First-principles data

WRh3 (P6_3/mmc, no. 194) | GGA-PBEsol (remark: not checked against measurements) | ballistic conductance per area (across the (0001) plane): 0.796 ×10¹⁵ S/m² | ballistic conductance per area (across the (10-10) plane): 0.657 ×10¹⁵ S/m² | ballistic conductance per area (across the (11-20) plane): 0.653 ×10¹⁵ S/m² | ballistic conductance per area (across the (10-11) plane): 0.811 ×10¹⁵ S/m² | ballistic conductance per area (mean over all planes): 0.755 ×10¹⁵ S/m²
alpha′-Ag3In (Pm-3m, no. 221), r2SCAN-relaxed structure | r²SCAN + spin-orbit coupling | ballistic conductance per area (across the (001) plane): 0.785 ×10¹⁵ S/m² | ballistic conductance per area (across the (110) plane): 0.838 ×10¹⁵ S/m² | ballistic conductance per area (across the (111) plane): 0.823 ×10¹⁵ S/m²
TaReSi (P-62m, no. 189), r2SCAN-relaxed structure | GGA-PBEsol | ballistic conductance per area (across the (0001) plane): 0.532 ×10¹⁵ S/m² | ballistic conductance per area (across the (10-10) plane): 0.376 ×10¹⁵ S/m² | ballistic conductance per area (across the (11-20) plane): 0.378 ×10¹⁵ S/m² | ballistic conductance per area (across the (10-11) plane): 0.523 ×10¹⁵ S/m²
AuCd-type MoIr, r2SCAN-optimized geometry with lattice parameters b < a < c | LAK | ballistic conductance per area (across the (001) plane): 0.888 ×10¹⁵ S/m² | ballistic conductance per area (across the (100) plane): 1.09 ×10¹⁵ S/m² | ballistic conductance per area (across the (010) plane): 1.12 ×10¹⁵ S/m² | ballistic conductance per area (across the (110) plane): 1.15 ×10¹⁵ S/m² | ballistic conductance per area (across the (101) plane): 1.04 ×10¹⁵ S/m² | ballistic conductance per area (across the (011) plane): 1.09 ×10¹⁵ S/m²
CsCl-type TiRe, r2SCAN-relaxed structure | r²SCAN + spin-orbit coupling | ballistic conductance per area (across the (001) plane): 1.17 ×10¹⁵ S/m² | ballistic conductance per area (across the (110) plane): 1.10 ×10¹⁵ S/m² | ballistic conductance per area (across the (111) plane): 1.11 ×10¹⁵ S/m²
In2Bi (P63/mmc), r2SCAN structure | LAK (remark: without dispersion, so weakly bound layers or chains may lie too far apart) | ballistic conductance per area (across the (0001) plane): 0.506 ×10¹⁵ S/m² | ballistic conductance per area (across the (10-10) plane): 0.501 ×10¹⁵ S/m² | ballistic conductance per area (across the (11-20) plane): 0.527 ×10¹⁵ S/m² | ballistic conductance per area (across the (10-11) plane): 0.545 ×10¹⁵ S/m²
LiRuGa2 (Fm-3m, no. 225), r2SCAN-relaxed structure | LAK | ballistic conductance per area (across the (001) plane): 0.851 ×10¹⁵ S/m² | ballistic conductance per area (across the (110) plane): 0.852 ×10¹⁵ S/m² | ballistic conductance per area (across the (111) plane): 0.848 ×10¹⁵ S/m²
Ni3Sn (Pmmn, no. 59), crystal structure from r2SCAN, cell edges a, c, b in order of increasing length | GGA-PBEsol | ballistic conductance per area (across the (001) plane): 0.755 ×10¹⁵ S/m² | ballistic conductance per area (across the (100) plane): 0.777 ×10¹⁵ S/m² | ballistic conductance per area (across the (010) plane): 0.675 ×10¹⁵ S/m² | ballistic conductance per area (across the (110) plane): 0.765 ×10¹⁵ S/m² | ballistic conductance per area (across the (101) plane): 0.815 ×10¹⁵ S/m² | ballistic conductance per area (across the (011) plane): 0.701 ×10¹⁵ S/m²
RuSb (Pnma, no. 62) | HSE (remark: not checked against measurements; this method has a lower state, which isn't used) | ballistic conductance per area (across the (001) plane): 0.501 ×10¹⁵ S/m² | ballistic conductance per area (across the (100) plane): 0.503 ×10¹⁵ S/m² | ballistic conductance per area (across the (010) plane): 0.653 ×10¹⁵ S/m² | ballistic conductance per area (across the (110) plane): 0.635 ×10¹⁵ S/m² | ballistic conductance per area (across the (101) plane): 0.472 ×10¹⁵ S/m² | ballistic conductance per area (across the (011) plane): 0.652 ×10¹⁵ S/m²
Heusler LiIrGa2 | HSE (remark: not checked against measurements) | ballistic conductance per area (across the (001) plane): 0.900 ×10¹⁵ S/m² | ballistic conductance per area (across the (110) plane): 0.881 ×10¹⁵ S/m² | ballistic conductance per area (across the (111) plane): 0.892 ×10¹⁵ S/m² | ballistic conductance per area (mean over all planes): 0.892 ×10¹⁵ S/m²
BaMgSi (P4/nmm, no. 129), r2SCAN-relaxed structure | r²SCAN + spin-orbit coupling (remark: its Fermi surface is small, so slight doping could change this greatly) | ballistic conductance per area (across the (001) plane): 0.0342 ×10¹⁵ S/m² | ballistic conductance per area (across the (100) plane): 0.0558 ×10¹⁵ S/m² | ballistic conductance per area (across the (110) plane): 0.0528 ×10¹⁵ S/m² | ballistic conductance per area (across the (101) plane): 0.0503 ×10¹⁵ S/m² | ballistic conductance per area (across the (111) plane): 0.0511 ×10¹⁵ S/m²
BaNiO3-type BaZrSe3, r2SCAN-relaxed structure | r²SCAN + spin-orbit coupling (remark: without dispersion, so weakly bound layers or chains may lie too far apart; its Fermi surface is small, so slight doping could change this greatly; it has a gap, or nearly one, in some functional, so may be no metal) | ballistic conductance per area (across the (0001) plane): 0.00239 ×10¹⁵ S/m² | ballistic conductance per area (across the (10-10) plane): 0.00448 ×10¹⁵ S/m² | ballistic conductance per area (across the (11-20) plane): 0.00452 ×10¹⁵ S/m² | ballistic conductance per area (across the (10-11) plane): 0.00362 ×10¹⁵ S/m²
MAX-phase Nb2GaC, r2SCAN-relaxed structure | LAK | ballistic conductance per area (across the (0001) plane): 0.338 ×10¹⁵ S/m² | ballistic conductance per area (across the (10-10) plane): 0.644 ×10¹⁵ S/m² | ballistic conductance per area (across the (11-20) plane): 0.645 ×10¹⁵ S/m² | ballistic conductance per area (across the (10-11) plane): 0.638 ×10¹⁵ S/m²
Ti2AlC MAX phase (P6_3/mmc, no. 194) | LAK (remark: not checked against measurements) | ballistic conductance per area (across the (0001) plane): 0.187 ×10¹⁵ S/m² | ballistic conductance per area (across the (10-10) plane): 0.546 ×10¹⁵ S/m² | ballistic conductance per area (across the (11-20) plane): 0.526 ×10¹⁵ S/m² | ballistic conductance per area (across the (10-11) plane): 0.542 ×10¹⁵ S/m² | ballistic conductance per area (mean over all planes): 0.458 ×10¹⁵ S/m²
YCuSb2 (P4/nmm), r2SCAN structure | HSE | ballistic conductance per area (across the (001) plane): 0.179 ×10¹⁵ S/m² | ballistic conductance per area (across the (100) plane): 0.489 ×10¹⁵ S/m² | ballistic conductance per area (across the (110) plane): 0.435 ×10¹⁵ S/m² | ballistic conductance per area (across the (101) plane): 0.457 ×10¹⁵ S/m² | ballistic conductance per area (across the (111) plane): 0.421 ×10¹⁵ S/m²
LaAl4 (I4/mmm, no. 139), r2SCAN-relaxed structure | r²SCAN + spin-orbit coupling | ballistic conductance per area (across the (001) plane): 0.637 ×10¹⁵ S/m² | ballistic conductance per area (across the (100) plane): 0.521 ×10¹⁵ S/m² | ballistic conductance per area (across the (110) plane): 0.528 ×10¹⁵ S/m² | ballistic conductance per area (across the (101) plane): 0.531 ×10¹⁵ S/m² | ballistic conductance per area (across the (111) plane): 0.533 ×10¹⁵ S/m²
BaPd4B (Pnma, no. 62), r2SCAN-optimized geometry with lattice parameters b < a < c | GGA-PBEsol | ballistic conductance per area (across the (111) plane): 0.274 ×10¹⁵ S/m²
D022 Al3Hf, r2SCAN-relaxed structure | HSE | ballistic conductance per area (across the (001) plane): 0.465 ×10¹⁵ S/m² | ballistic conductance per area (across the (100) plane): 0.517 ×10¹⁵ S/m² | ballistic conductance per area (across the (110) plane): 0.464 ×10¹⁵ S/m² | ballistic conductance per area (across the (101) plane): 0.511 ×10¹⁵ S/m² | ballistic conductance per area (across the (111) plane): 0.470 ×10¹⁵ S/m²
Ta2OsB2 (P4/mnc), r2SCAN structure | r²SCAN + spin-orbit coupling | ballistic conductance per area (across the (001) plane): 0.391 ×10¹⁵ S/m² | ballistic conductance per area (across the (100) plane): 0.304 ×10¹⁵ S/m² | ballistic conductance per area (across the (110) plane): 0.304 ×10¹⁵ S/m² | ballistic conductance per area (across the (101) plane): 0.353 ×10¹⁵ S/m² | ballistic conductance per area (across the (111) plane): 0.338 ×10¹⁵ S/m²
LaPd (Cmcm), r2SCAN structure, axes a < c < b | r²SCAN + spin-orbit coupling | ballistic conductance per area (across the (001) plane): 0.716 ×10¹⁵ S/m² | ballistic conductance per area (across the (100) plane): 0.547 ×10¹⁵ S/m² | ballistic conductance per area (across the (010) plane): 0.495 ×10¹⁵ S/m² | ballistic conductance per area (across the (110) plane): 0.559 ×10¹⁵ S/m² | ballistic conductance per area (across the (101) plane): 0.669 ×10¹⁵ S/m² | ballistic conductance per area (across the (011) plane): 0.682 ×10¹⁵ S/m²
ZrTi2O (Cmmm, no. 65), structure optimized with r2SCAN, axes chosen so that b > a > c | HSE | ballistic conductance per area (across the (111) plane): 0.449 ×10¹⁵ S/m²
PdBe12 (I4/mmm, no. 139), r2SCAN-relaxed structure | GGA-PBEsol | ballistic conductance per area (across the (001) plane): 0.422 ×10¹⁵ S/m² | ballistic conductance per area (across the (100) plane): 0.318 ×10¹⁵ S/m² | ballistic conductance per area (across the (110) plane): 0.300 ×10¹⁵ S/m² | ballistic conductance per area (across the (101) plane): 0.408 ×10¹⁵ S/m² | ballistic conductance per area (across the (111) plane): 0.396 ×10¹⁵ S/m²
B19 MoRh (Pmma, no. 51), r2SCAN-optimized geometry with lattice parameters b < a < c | r²SCAN (remark: the lattice has imaginary phonons at 295 K in one or more functionals) | ballistic conductance per area (across the (111) plane): 1.26 ×10¹⁵ S/m²
ZrNi2Si2 (I4/mmm, no. 139) | r²SCAN (remark: not checked against measurements) | ballistic conductance per area (across the (001) plane): 0.908 ×10¹⁵ S/m² | ballistic conductance per area (across the (100) plane): 0.699 ×10¹⁵ S/m² | ballistic conductance per area (across the (110) plane): 0.671 ×10¹⁵ S/m² | ballistic conductance per area (across the (101) plane): 0.747 ×10¹⁵ S/m² | ballistic conductance per area (across the (111) plane): 0.682 ×10¹⁵ S/m² | ballistic conductance per area (mean over all planes): 0.774 ×10¹⁵ S/m²